Calculated properties

Zr2CuSi4 (Cmcm) was studied in r2SCAN, where its phonon-limited resistivity at room temperature along the most conductive direction (r2SCAN) equals 18.57 uOhm cm. Ho4GeSi3 (Pmm2) was studied in r2SCAN, where its phonon-limited resistivity at room temperature along the most conductive direction (r2SCAN) equals 12.20 uOhm cm. Ti2InC (P63/mmc) was studied in r2SCAN, where its phonon-limited resistivity at room temperature along the most conductive direction (r2SCAN) equals 8.65 uOhm cm, its ratio of the largest to the smallest principal resistivity calculated with r2SCAN equals 4.91, its r2SCAN electron-phonon resistivity at 77 K in the Ziman approximation equals 1.03 uOhm cm, its r2SCAN relative temperature coefficient of the electron-phonon resistivity, d(ln ρ)/dT, at room temperature equals 0.431 % per K, its Drude relaxation time at room temperature (r2SCAN) equals 31.7 fs and its ħω_p (r²SCAN) equals 3.62 eV. Pr2Ni3Si5 (Ibam) was studied in r2SCAN, where its phonon-limited resistivity at room temperature along the most conductive direction (r2SCAN) equals 19.76 uOhm cm. Within r2SCAN, cubic Laves phase LaMg2 is found to have a phonon-limited resistivity at room temperature along the most conductive direction (r2SCAN) of 54.01 uOhm cm. Within r2SCAN, Pt3Cd2 (P4/m) is found to have a phonon-limited resistivity at room temperature along the most conductive direction (r2SCAN) of 10.80 uOhm cm, a ratio of the largest to the smallest principal resistivity calculated with r2SCAN of 1.26, a r2SCAN electron-phonon resistivity at 77 K in the Ziman approximation of 2.61 uOhm cm, a r2SCAN relative temperature coefficient of the electron-phonon resistivity, d(ln ρ)/dT, at room temperature of 0.344 % per K, a Drude relaxation time at room temperature (r2SCAN) of 19.7 fs and a ħω_p (r²SCAN) of 4.45 eV. Within r2SCAN, In3GeO6 (Cmc21) is found to have a phonon-limited resistivity at room temperature along the most conductive direction (r2SCAN) of 24.47 uOhm cm. Within r2SCAN, ScRuSi (Pnma) is found to have a phonon-limited resistivity at room temperature along the most conductive direction (r2SCAN) of 44.20 uOhm cm, a ratio of the largest to the smallest principal resistivity calculated with r2SCAN of 2.94, a r2SCAN electron-phonon resistivity at 77 K in the Ziman approximation of 8.92 uOhm cm, a r2SCAN relative temperature coefficient of the electron-phonon resistivity, d(ln ρ)/dT, at room temperature of 0.378 % per K, a Drude relaxation time at room temperature (r2SCAN) of 6.7 fs and a ħω_p (r²SCAN) of 3.31 eV.